Computed values

We ran r²SCAN+D3(BJ) on LiLa4AuO8 (Cmmm) (+4.5% uniaxial strain along [001]) and found that its energy relative to the unstrained cell is 21.41 meV/atom and its uniaxial stress, positive in tension is 10.75 GPa. We ran PBEsol on PdNiSn2 (Pmc21, no. 26) (-3% uniaxial strain along [010]) and found that its volume is 18 Å³ per atom. When HfCr2N3 (I4/mmm, no. 139) (on the lattice of HfTi2N3) is calculated with PBE, the net magnetic moment is 0.9 μB per atom. We ran r2SCAN on ordered W0.5Mo0.5 (Cmme, no. 67) and found that its volume is 16 Å³ per atom.